Calculated properties

- SrPdIn₄ [Cmcm], r2SCAN cell and atomic positions, with b > c > a: LAK areal ballistic conductance for transport normal to the (001) plane 0.416 ×10¹⁵ S/m², areal ballistic conductance for transport normal to the (100) plane 0.527 ×10¹⁵ S/m², areal ballistic conductance for transport normal to the (010) plane 0.355 ×10¹⁵ S/m², areal ballistic conductance for transport normal to the (110) plane 0.520 ×10¹⁵ S/m², areal ballistic conductance for transport normal to the (101) plane 0.500 ×10¹⁵ S/m², areal ballistic conductance for transport normal to the (011) plane 0.418 ×10¹⁵ S/m²
- Ba₂Pd₅Ge₄ [Cmce], r2SCAN-relaxed structure, c < a < b: r²SCAN areal ballistic conductance for transport normal to the (001) plane 0.310 ×10¹⁵ S/m², areal ballistic conductance for transport normal to the (100) plane 0.245 ×10¹⁵ S/m², areal ballistic conductance for transport normal to the (010) plane 0.191 ×10¹⁵ S/m², areal ballistic conductance for transport normal to the (110) plane 0.227 ×10¹⁵ S/m², areal ballistic conductance for transport normal to the (101) plane 0.304 ×10¹⁵ S/m², areal ballistic conductance for transport normal to the (011) plane 0.292 ×10¹⁵ S/m²
- B19 MoRh [Pmma]: HSE (remark: not checked against measurements; the lattice has imaginary phonons at 295 K in one or more functionals) areal ballistic conductance for transport normal to the (111) plane 1.26 ×10¹⁵ S/m², ballistic conductance per area, mean over all planes 1.18 ×10¹⁵ S/m²
- La₃Al₁₁ [Immm], r²SCAN geometry, a < b < c setting: r²SCAN areal ballistic conductance for transport normal to the (111) plane 0.287 ×10¹⁵ S/m²
- A15 Mo₃Si [Pm3̄n], cell and coordinates from the r²SCAN meta-GGA: r2SCAN + spin-orbit coupling areal ballistic conductance for transport normal to the (001) plane 0.799 ×10¹⁵ S/m², areal ballistic conductance for transport normal to the (110) plane 0.757 ×10¹⁵ S/m², areal ballistic conductance for transport normal to the (111) plane 0.756 ×10¹⁵ S/m²
- WAl12 [Im-3], r2SCAN structure: r2SCAN + spin-orbit coupling areal ballistic conductance for transport normal to the (001) plane 0.315 ×10¹⁵ S/m², areal ballistic conductance for transport normal to the (110) plane 0.328 ×10¹⁵ S/m², areal ballistic conductance for transport normal to the (111) plane 0.322 ×10¹⁵ S/m²
- Ta₅B₆ [Cmmm], r2SCAN cell and atomic positions, with b > c > a: GGA-PBEsol areal ballistic conductance for transport normal to the (001) plane 0.573 ×10¹⁵ S/m², areal ballistic conductance for transport normal to the (100) plane 0.618 ×10¹⁵ S/m², areal ballistic conductance for transport normal to the (010) plane 0.565 ×10¹⁵ S/m², areal ballistic conductance for transport normal to the (110) plane 0.620 ×10¹⁵ S/m², areal ballistic conductance for transport normal to the (101) plane 0.580 ×10¹⁵ S/m², areal ballistic conductance for transport normal to the (011) plane 0.573 ×10¹⁵ S/m²
- A15 V₃Sb, cell and coordinates from the r²SCAN meta-GGA: r²SCAN areal ballistic conductance for transport normal to the (001) plane 0.233 ×10¹⁵ S/m², areal ballistic conductance for transport normal to the (110) plane 0.242 ×10¹⁵ S/m², areal ballistic conductance for transport normal to the (111) plane 0.245 ×10¹⁵ S/m²
- Pt₃Si [Pnma], r2SCAN-relaxed structure, c < a < b: r2SCAN + spin-orbit coupling areal ballistic conductance for transport normal to the (001) plane 0.196 ×10¹⁵ S/m², areal ballistic conductance for transport normal to the (100) plane 0.173 ×10¹⁵ S/m², areal ballistic conductance for transport normal to the (010) plane 0.228 ×10¹⁵ S/m², areal ballistic conductance for transport normal to the (110) plane 0.196 ×10¹⁵ S/m², areal ballistic conductance for transport normal to the (101) plane 0.184 ×10¹⁵ S/m², areal ballistic conductance for transport normal to the (011) plane 0.213 ×10¹⁵ S/m²
- LuRu [Pm3̄m], cell and coordinates from the r²SCAN meta-GGA: LAK areal ballistic conductance for transport normal to the (001) plane 0.942 ×10¹⁵ S/m², areal ballistic conductance for transport normal to the (110) plane 1.05 ×10¹⁵ S/m², areal ballistic conductance for transport normal to the (111) plane 1.07 ×10¹⁵ S/m²
- ZrCuSn [Pnma], r2SCAN-relaxed structure, b < a < c: r2SCAN + spin-orbit coupling areal ballistic conductance for transport normal to the (111) plane 0.339 ×10¹⁵ S/m²
- LiRh₃ [Imm2], r2SCAN cell and atomic positions, with b > c > a: r²SCAN areal ballistic conductance for transport normal to the (001) plane 1.04 ×10¹⁵ S/m², areal ballistic conductance for transport normal to the (100) plane 1.39 ×10¹⁵ S/m², areal ballistic conductance for transport normal to the (010) plane 0.793 ×10¹⁵ S/m², areal ballistic conductance for transport normal to the (110) plane 1.38 ×10¹⁵ S/m², areal ballistic conductance for transport normal to the (101) plane 1.32 ×10¹⁵ S/m², areal ballistic conductance for transport normal to the (011) plane 1.03 ×10¹⁵ S/m²
- Ti₂P [P6̄2m], cell and coordinates from the r²SCAN meta-GGA: GGA-PBEsol areal ballistic conductance for transport normal to the (0001) plane 0.347 ×10¹⁵ S/m², areal ballistic conductance for transport normal to the (101̄0) plane 0.359 ×10¹⁵ S/m², areal ballistic conductance for transport normal to the (112̄0) plane 0.358 ×10¹⁵ S/m², areal ballistic conductance for transport normal to the (101̄1) plane 0.358 ×10¹⁵ S/m²
- Y₂Rh₃Ge [R3̄m]: r²SCAN (remark: not checked against measurements) areal ballistic conductance for transport normal to the (0001) plane 0.754 ×10¹⁵ S/m², areal ballistic conductance for transport normal to the (101̄0) plane 0.438 ×10¹⁵ S/m², areal ballistic conductance for transport normal to the (112̄0) plane 0.423 ×10¹⁵ S/m², areal ballistic conductance for transport normal to the (101̄1) plane 0.496 ×10¹⁵ S/m², ballistic conductance per area, mean over all planes 0.555 ×10¹⁵ S/m²
- NiCo₂S₄ [Fd3̄m], cell and coordinates from the r²SCAN meta-GGA: GGA-PBEsol areal ballistic conductance for transport normal to the (001) plane 0.277 ×10¹⁵ S/m², areal ballistic conductance for transport normal to the (110) plane 0.304 ×10¹⁵ S/m², areal ballistic conductance for transport normal to the (111) plane 0.321 ×10¹⁵ S/m²
- NaAuSn [Pnma], r2SCAN-relaxed structure, b < a < c: HSE areal ballistic conductance for transport normal to the (111) plane 0.314 ×10¹⁵ S/m²
- KAu₄In₂ [I4/mcm], cell and coordinates from the r²SCAN meta-GGA: r²SCAN areal ballistic conductance for transport normal to the (001) plane 0.579 ×10¹⁵ S/m², areal ballistic conductance for transport normal to the (100) plane 0.294 ×10¹⁵ S/m², areal ballistic conductance for transport normal to the (110) plane 0.285 ×10¹⁵ S/m², areal ballistic conductance for transport normal to the (101) plane 0.479 ×10¹⁵ S/m², areal ballistic conductance for transport normal to the (111) plane 0.430 ×10¹⁵ S/m²
- LaRh₂B₂C [I4/mmm], cell and coordinates from the r²SCAN meta-GGA: HSE areal ballistic conductance for transport normal to the (001) plane 0.436 ×10¹⁵ S/m², areal ballistic conductance for transport normal to the (100) plane 0.544 ×10¹⁵ S/m², areal ballistic conductance for transport normal to the (110) plane 0.538 ×10¹⁵ S/m², areal ballistic conductance for transport normal to the (101) plane 0.525 ×10¹⁵ S/m², areal ballistic conductance for transport normal to the (111) plane 0.532 ×10¹⁵ S/m²
- HfNi₄P₂ [P4₂/mnm], cell and coordinates from the r²SCAN meta-GGA: LAK areal ballistic conductance for transport normal to the (001) plane 0.666 ×10¹⁵ S/m², areal ballistic conductance for transport normal to the (100) plane 0.600 ×10¹⁵ S/m², areal ballistic conductance for transport normal to the (110) plane 0.622 ×10¹⁵ S/m², areal ballistic conductance for transport normal to the (101) plane 0.652 ×10¹⁵ S/m², areal ballistic conductance for transport normal to the (111) plane 0.640 ×10¹⁵ S/m²
- LiPt [P-6m2]: r2SCAN + spin-orbit coupling (remark: not checked against measurements) areal ballistic conductance for transport normal to the (0001) plane 0.218 ×10¹⁵ S/m², areal ballistic conductance for transport normal to the (101̄0) plane 0.817 ×10¹⁵ S/m², areal ballistic conductance for transport normal to the (112̄0) plane 0.874 ×10¹⁵ S/m², areal ballistic conductance for transport normal to the (101̄1) plane 0.730 ×10¹⁵ S/m², ballistic conductance per area, mean over all planes 0.707 ×10¹⁵ S/m²
- NbPd₂ [Immm]: r²SCAN (remark: not checked against measurements) areal ballistic conductance for transport normal to the (111) plane 1.01 ×10¹⁵ S/m², ballistic conductance per area, mean over all planes 0.883 ×10¹⁵ S/m²
- NaBi [P4/mmm], r2SCAN structure: HSE (remark: without dispersion, so weakly bound layers or chains may lie too far apart; the lattice has imaginary phonons at 295 K in one or more functionals) areal ballistic conductance for transport normal to the (001) plane 0.226 ×10¹⁵ S/m², areal ballistic conductance for transport normal to the (100) plane 0.643 ×10¹⁵ S/m², areal ballistic conductance for transport normal to the (110) plane 0.734 ×10¹⁵ S/m², areal ballistic conductance for transport normal to the (101) plane 0.549 ×10¹⁵ S/m², areal ballistic conductance for transport normal to the (111) plane 0.682 ×10¹⁵ S/m²
- RuSb [Pnma]: r²SCAN (remark: not checked against measurements) areal ballistic conductance for transport normal to the (001) plane 0.554 ×10¹⁵ S/m², areal ballistic conductance for transport normal to the (100) plane 0.536 ×10¹⁵ S/m², areal ballistic conductance for transport normal to the (010) plane 0.692 ×10¹⁵ S/m², areal ballistic conductance for transport normal to the (110) plane 0.680 ×10¹⁵ S/m², areal ballistic conductance for transport normal to the (101) plane 0.515 ×10¹⁵ S/m², areal ballistic conductance for transport normal to the (011) plane 0.700 ×10¹⁵ S/m²
- Ru₂P [Pnma], r2SCAN-relaxed structure, b < a < c: r2SCAN + spin-orbit coupling areal ballistic conductance for transport normal to the (001) plane 0.319 ×10¹⁵ S/m², areal ballistic conductance for transport normal to the (100) plane 0.361 ×10¹⁵ S/m², areal ballistic conductance for transport normal to the (010) plane 0.319 ×10¹⁵ S/m², areal ballistic conductance for transport normal to the (110) plane 0.331 ×10¹⁵ S/m², areal ballistic conductance for transport normal to the (101) plane 0.338 ×10¹⁵ S/m², areal ballistic conductance for transport normal to the (011) plane 0.311 ×10¹⁵ S/m²
- YAu₂Si₂ [I4/mmm]: r2SCAN + spin-orbit coupling (remark: not checked against measurements) areal ballistic conductance for transport normal to the (001) plane 0.426 ×10¹⁵ S/m², areal ballistic conductance for transport normal to the (100) plane 0.413 ×10¹⁵ S/m², areal ballistic conductance for transport normal to the (110) plane 0.404 ×10¹⁵ S/m², areal ballistic conductance for transport normal to the (101) plane 0.424 ×10¹⁵ S/m², areal ballistic conductance for transport normal to the (111) plane 0.412 ×10¹⁵ S/m², ballistic conductance per area, mean over all planes 0.427 ×10¹⁵ S/m²
- NbPt3 [Pmmn], r2SCAN structure, axes a < c < b: LAK areal ballistic conductance for transport normal to the (111) plane 0.494 ×10¹⁵ S/m²
- MgGa₂ [Pbam], r2SCAN-relaxed structure, c < a < b: GGA-PBEsol areal ballistic conductance for transport normal to the (111) plane 0.535 ×10¹⁵ S/m²
- Li₂AgAl [F4̄3m], cell and coordinates from the r²SCAN meta-GGA: r²SCAN areal ballistic conductance for transport normal to the (001) plane 0.850 ×10¹⁵ S/m², areal ballistic conductance for transport normal to the (110) plane 0.828 ×10¹⁵ S/m², areal ballistic conductance for transport normal to the (111) plane 0.856 ×10¹⁵ S/m²
- Mo₃NiB₃ [Cmcm], r²SCAN geometry, a < b < c setting: r2SCAN + spin-orbit coupling areal ballistic conductance for transport normal to the (111) plane 0.494 ×10¹⁵ S/m²
- SrAg₂Ge₂ [I4/mmm]: r²SCAN (remark: not checked against measurements) areal ballistic conductance for transport normal to the (001) plane 0.550 ×10¹⁵ S/m², areal ballistic conductance for transport normal to the (100) plane 0.425 ×10¹⁵ S/m², areal ballistic conductance for transport normal to the (110) plane 0.429 ×10¹⁵ S/m², areal ballistic conductance for transport normal to the (101) plane 0.447 ×10¹⁵ S/m², areal ballistic conductance for transport normal to the (111) plane 0.437 ×10¹⁵ S/m², ballistic conductance per area, mean over all planes 0.472 ×10¹⁵ S/m²
- CaZnSn [P63mc], r2SCAN structure: LAK areal ballistic conductance for transport normal to the (0001) plane 0.0562 ×10¹⁵ S/m², areal ballistic conductance for transport normal to the (101̄0) plane 0.0855 ×10¹⁵ S/m², areal ballistic conductance for transport normal to the (112̄0) plane 0.0866 ×10¹⁵ S/m², areal ballistic conductance for transport normal to the (101̄1) plane 0.0801 ×10¹⁵ S/m²
- La₂Te₅ [Cmcm], r2SCAN cell and atomic positions, with b > c > a: LAK (remark: without dispersion, so weakly bound layers or chains may lie too far apart) areal ballistic conductance for transport normal to the (001) plane 0.412 ×10¹⁵ S/m², areal ballistic conductance for transport normal to the (100) plane 0.412 ×10¹⁵ S/m², areal ballistic conductance for transport normal to the (010) plane 0.00223 ×10¹⁵ S/m², areal ballistic conductance for transport normal to the (110) plane 0.410 ×10¹⁵ S/m², areal ballistic conductance for transport normal to the (101) plane 0.341 ×10¹⁵ S/m², areal ballistic conductance for transport normal to the (011) plane 0.410 ×10¹⁵ S/m²